{"compound": "TaNbFe2Co2Ga2", "space_group": "No. 115", "method": "GGA-PBEsol", "magnetic moment [μB/atom]": 0.25}
{"compound": "Hf5NbN6", "space_group": "No. 155", "system": "titanium at the hafnium position (Ti_{Hf}) (site 2 of 2), substitution level 1/20", "method": "mTASK", "density of states within about 0.4 eV of the Fermi level [states/eV per atom]": 0.255}
{"compound": "Mg3Zr4(0001)", "space_group": "No. 176", "system": "9.9 Å thick film", "method": "r²SCAN", "work function [eV]": 4.04}
{"compound": "AuInSb", "space_group": "No. 216", "method": "GGA-PBEsol", "lowest optical phonon at the zone centre (negative if imaginary) [cm⁻¹]": 93.94}
{"compound": "Sc3VIr12", "space_group": "No. 229", "method": "r²SCAN", "density [g/cm³]": 17.43, "mean distance to the nearest neighbour [Å]": 2.709, "lattice constant a [Å]": 7.801, "mean distance from V to its 12 nearest neighbours [Å]": 2.697, "mean distance from Sc to its 12 nearest neighbours [Å]": 2.779}
{"compound": "TiRuRhAl(110)", "space_group": "No. 216", "system": "8.5 Å thick film", "method": "HSE", "calculated band gap [eV]": 0.00}
{"compound": "Lu3In3Te5Se", "space_group": "No. 8", "method": "HSE", "calculated band gap [eV]": 0.74}
{"compound": "In2Ga5GeP2As6", "space_group": "Amm2", "system": "far pair", "method": "r²SCAN", "shortest distance between the two Ge atoms [Å]": 7.040}